DFT results

With r²SCAN+rVV10, we obtain for Cs5 In1 S4 (space group I$\bar{4}$, No. 82) a formation energy from the elements of -1.26 eV atom⁻¹. Calculations on Ba1 K1 Sn4 (space group P$\bar{3}$m1, No. 164) with r2SCAN meta-GGA yield a formation energy from the elements of -0.46 eV atom⁻¹. With r2SCAN meta-GGA, we obtain for Br1 Cd1 Cl2 Rb1 (space group Cmmm, No. 65) a formation energy from the elements of -1.64 eV atom⁻¹. Calculations on K1 Mn1 O4 V1 (space group P321, No. 150) with DFT (PBEsol) yield a formation energy from the elements of -2.10 eV atom⁻¹.